First-principles data

* hexagonal BaMo6Te6 (P-6, No. 174): r2SCAN+rVV10 states at Fermi level with spin-orbit coupling 0.15 per eV per atom
* Cs3IF2 (Immm): r2SCAN + spin-orbit coupling valence spin splitting 0.00 meV, valence spin splitting coefficient α 0.00 eV Å, conduction spin splitting 0.00 meV, conduction spin splitting coefficient α 0.00 eV Å
* cubic CaLa3Bi4 (Pm-3m, No. 221): r2SCAN+rVV10 plasma frequency 2.55 eV, rms Fermi velocity 3.89 ×10⁵ m/s, resistivity times mean free path 30.8 ×10⁻¹⁶ Ω m²
* orthorhombic BaLaAgS3 (Pnma, No. 62): r2SCAN+rVV10 energy of formation -1.94 eV/atom